* gas-phase ion-pair formation e⁻ + NiCpH → NiH⁺ + Cp⁻ + e⁻: CCSD(T)//ωB97X-D3(BJ) (remark: not checked against measurements) thermodynamic threshold (T = 0 K) 9.92 eV
* gas-phase dissociative ionization e⁻ + CrMe → Cr + CH3⁺ + 2 e⁻: B2GP-PLYP-D3(BJ)//ωB97X-D3(BJ) (remark: not checked against measurements) thermodynamic threshold (T = 0 K) 11.66 eV
* gas-phase dissociative ionization e⁻ + ZnH(vinyl) → Zn(vinyl) + H⁺ + 2 e⁻: r2SCAN-D4//ωB97X-D3(BJ) (remark: not checked against measurements) thermodynamic threshold (T = 0 K) 16.93 eV
* TaO₂ + I⁺ + 2e⁻ channel in the electron ionization of gas-phase TaO₂I: PBE0-D3(BJ)//ωB97X-D3(BJ) (remark: not checked against measurements; includes a large, rough spin-orbit shift) thermodynamic threshold (T = 0 K) 13.54 eV
* inelastic electron–SF₄Cl collision yielding the anion F⁻ and a SF₃Cl⁺ cation made of loosely bound fragments in the gas phase: PBE0-D3(BJ)//ωB97X-D3(BJ) (remark: not checked against measurements) thermodynamic threshold (T = 0 K) 9.18 eV
* the gas-phase dissociative ionization e⁻ + HMe-amd → CH3NC(CH3)NH + CH3⁺ + 2 e⁻, parent molecule: N,N'-dimethylacetamidine: CCSD(T)//ωB97X-D3(BJ) thermodynamic threshold (T = 0 K) 13.14 eV
* MnO + Cl⁺ + 2e⁻ channel in the electron ionization of gas-phase MnOCl: CCSD(T)//ωB97X-D3(BJ) (remark: not checked against measurements) thermodynamic threshold (T = 0 K) 16.62 eV
* gas-phase dissociative ionization e⁻ + MoCp(CO) → Mo(CO)⁺ + Cp + 2 e⁻: B2GP-PLYP-D3(BJ)//ωB97X-D3(BJ) (remark: not checked against measurements; a ground state's spin is unsure; spin-contaminated) thermodynamic threshold (T = 0 K) 10.78 eV
* the gas-phase dissociative electron attachment e⁻ + AsH2(OtBu) → AsH(OtBu) + H⁻: CCSD(T)//ωB97X-D3(BJ) (remark: not checked against measurements) thermodynamic threshold (T = 0 K) 2.19 eV
* gas-phase dissociative ionization e⁻ + MoCl4(PMe3) → MoCl3(PMe3)⁺ + Cl + 2 e⁻: r2SCAN-D4//ωB97X-D3(BJ) (remark: not checked against measurements) thermodynamic threshold (T = 0 K) 9.88 eV
* the gas-phase dissociative ionization e⁻ + NHtBu → NtBu + H⁺ + 2 e⁻, parent molecule: tert-butylaminyl radical: CCSD(T)//ωB97X-D3(BJ) (remark: not checked against measurements) thermodynamic threshold (T = 0 K) 17.24 eV
* the gas-phase dissociative ionization e⁻ + SiF2(OtBu) → SiF(OtBu) + F⁺ + 2 e⁻: PBE0-D3(BJ)//ωB97X-D3(BJ) (remark: not checked against measurements) thermodynamic threshold (T = 0 K) 21.97 eV